| Formula | Case | Theory | Remark | Result |
|---|---|---|---|---|
| a free-standing (100) film of 6 cation layers cut from antipolar orthorhombic (Pbca) ZrO2 | indexed on a 10.1 × 5.3 × 5.1 Å cell, with 2 H2O taken up on each face per 27 Å² cell | HSE06 on r²SCAN+rVV10 geometries | not checked against measurements | ΔE vs. bulk m-phase (P21/c) and free H2O at 0 K 44.4 meV per cation; polymorph energy of the bulk from which the slab was cut, measured from the monoclinic (P21/c) bulk 55.1 meV per cation |
| substrate-free HfO2 film 5 cation layers thick, cut parallel to the (-111) plane of the monoclinic P21/c crystal | with 2 adsorbed H2O per face in a 44 Å² surface unit cell | PBEsol on r²SCAN+rVV10 geometries | not checked against measurements | ΔE vs. bulk m-phase (P21/c) and free H2O at 0 K 46.5 meV per cation |
| a free-standing (010) film of 6 cation layers cut from polar orthorhombic (Pca21) Hf0.5Zr0.5O2 | polar axis c, Hf and Zr in alternate planes, with 3 H2O taken up on each face per 27 Å² cell | r²SCAN+rVV10 | not checked against measurements | ΔE vs. bulk m-phase (P21/c) and free H2O at 0 K -92.2 meV per cation; polymorph energy of the bulk from which the slab was cut, measured from the monoclinic (P21/c) bulk 38.7 meV per cation |